| Compound | Space group | System | Theory | Remark | Result |
|---|---|---|---|---|---|
| YNbN₂ (yttrium niobium nitride) | P6₃/mmc | - | optB86b-vdW | - | cell volume per atom 12 Å³/atom |
| Mg₆SO₃Se₂ | P1 | at a pressure of 3 GPa | r2SCAN meta-GGA | doubtful: two programs disagree under PBEsol | d_min(S–first shell) 2.365 Å |
| ordered In₁.₅Al₀.₅P | Ibam | - | PET-OMAD-S (machine-learned potential) | - | cell volume per atom 23 Å³/atom |
| rock-salt titanium carbide | Fm3̄m | -0.75% [001] uniaxial strain | HSE03 | - | density of states within about 0.2 eV of the Fermi energy 0.104 states/eV per atom; strain energy per atom 0.853 meV atom⁻¹; tension-positive uniaxial stress -3.806 GPa |
| HfSi3CGe3 | R3m | - | PET-OMat-S (machine-learned potential) | - | compression modulus 90 GPa |
| LuTlS2 | R-3m | - | r2SCAN meta-GGA | without LO-TO splitting | highest Γ-point phonon frequency 284 cm⁻¹ |
| LiScBaSSe₂ | Cmcm | (100) plane strained biaxially by +2% | vdW-DF3-opt1 | - | cell volume per atom 23 Å³/atom |
| Nb₂MoRu intermetallic | Fm3̄m | - | PET-OMAD-S (machine-learned potential) | without LO-TO splitting | highest Γ-point phonon frequency 229 cm⁻¹ |
| W₅Ag intermetallic | Cmmm | - | HSE06 hybrid DFT | - | E_f 0.5 eV per atom |
| InGa5As6 | Pmm2 | - | GGA-PBEsol | - | cell volume per atom 24 Å³/atom |
| HfW | P4/nmm | - | HSE06 hybrid DFT | - | computed band-gap energy 0.0 eV |
| Zn₂Mg₂Se₃Te | Cm | - | MACE-MPA-0 (machine-learned potential) | - | Hill-averaged shear modulus GH 17.51 GPa; Young's modulus (Voigt–Reuss–Hill average) 46.35 GPa; ω_max(Γ) of the simulation cell 285.8 cm⁻¹; mixing enthalpy with respect to Cm Zn₄Se₃Te and Cm Mg₄Se₃Te 36.30 meV atom⁻¹; VRH Poisson's ratio 0.324; polycrystalline longitudinal elastic wave velocity vl 4.018 km s⁻¹ |
| Ti₃MoSi₂ (titanium molybdenum silicide) | Fmm2 | - | vdW-DF3-opt1 | - | density of states within about 0.4 eV of the Fermi energy 0.748 states/eV per atom; mixing enthalpy with respect to I4/mcm Ti₂Si and I4/mcm Mo₂Si -51.45 meV atom⁻¹ |
| Ti₃NbPd₂ intermetallic | P4/mmm | - | PET-OMat-S (machine-learned potential) | - | cell volume per atom 16 Å³/atom |
| Nb₄Pt intermetallic | C2/m | - | r2SCAN meta-GGA | - | density of states within about 0.4 eV of the Fermi energy 0.816 states/eV per atom |
| Ba₂AuCuP₂ (barium gold copper phosphide) | P6̄m2 | - | PET-OMat-S (machine-learned potential) | - | elastic constant C44 29.85 GPa; VRH Poisson's ratio 0.278; polycrystalline longitudinal elastic wave velocity vl 3.901 km s⁻¹; polycrystalline transverse sound velocity 2.163 km s⁻¹; θD from elastic constants 244.5 K |
| Mn₂CSb | P6₃/mmc | - | r2SCAN meta-GGA | - | D_calc 7.360 g/cm³; mean distance to the closest neighbouring atom 2.256 Å; lattice parameter a 3.145 Å; cell parameter along the c axis 12.84 Å; mean bond length between the Mn site and its 3 nearest neighbours 2.034 Å |
| SrBr₃ (strontium bromide) | P1̄ | - | GGA-PBEsol | - | static dielectric constant ε0 12 |
| KBr₂ (potassium bromide) | R3̄m | - | GGA-PBEsol | - | cell volume per atom 44 Å³/atom |
| GaSF | R3m | - | BLYP+D3(BJ) | - | softest optical mode frequency at q = 0 (negative if unstable) 105.8 cm⁻¹ |
| PdAg₈ intermetallic | I4/mmm | - | GFN1-xTB (tight binding) | - | softest optical mode frequency at q = 0 (negative if unstable) 90.26 cm⁻¹ |
| In₂Zn₂PtPdTi₂ | P4̄m2 | - | r2SCAN meta-GGA | without LO-TO splitting | highest Γ-point phonon frequency 236 cm⁻¹ |
| Ag₃VTe₄ (silver vanadium telluride) | P4̄3m | - | GGA-PBEsol | - | compression modulus 22 GPa |
| CMo₂ | P3̄m1 | - | AM05 | - | softest optical mode frequency at q = 0 (negative if unstable) 203.8 cm⁻¹ |